r2SCAN+rVV10 predicts that Fm-3m sodium bromide (100) grown on P-421m barium trisulfide (100) has an ideal work of separation (W_sep) of 0.337 J m-2, a shortest interatomic distance across the interface of 2.70 Å and an interface dipole of -0.444 eV. r2SCAN+rVV10 predicts that P41212 tellurium dioxide (101) grown on Fm-3m cadmium oxide (100) has an ideal work of separation (W_sep) of 0.757 J m-2, a shortest interatomic distance across the interface of 2.09 Å and an interface dipole of 0.574 eV. r2SCAN+rVV10 gives I4/mcm pentatantalum trisilicide (110) grown on Fd-3m carbon(110) (remark: this method failed a lab check: work of separation) an ideal work of separation (W_sep) of 5.40 J m-2. r2SCAN+rVV10 predicts that Fm-3m protactinium nitride (111) grown on Pn-3m SiC2N4(111) (remark: this method failed a lab check: work of separation) has an ideal work of separation (W_sep) of 2.03 J m-2. r2SCAN+rVV10 gives P4/mmm NbRu(101) grown on Pm-3m TbMg(110) an ideal work of separation (W_sep) of 3.14 J m-2, a shortest interatomic distance across the interface of 2.72 Å and a contact potential difference Φ(film) − Φ(substrate) of 0.858 eV. r2SCAN+rVV10 predicts that P63/mmc thallium indium disulfide (0001) grown on Pnma Ca3AsN(110) has an ideal work of separation (W_sep) of 1.25 J m-2, a shortest interatomic distance across the interface of 2.46 Å and an interface dipole of 0.832 eV. r2SCAN+rVV10 gives R-3 La4Ti3O12(01-12) grown on R-3m Ge4As2Te7(0001) an ideal work of separation (W_sep) of 0.398 J m-2, a shortest interatomic distance across the interface of 2.98 Å and an interface dipole of -0.498 eV. r2SCAN+rVV10 gives F-43m ZnSe(110) on R-3m RbLuS2(10-14) an ideal work of separation (W_sep) of 0.526 J m-2, a shortest interatomic distance across the interface of 2.37 Å and an interface dipole of 1.23 eV.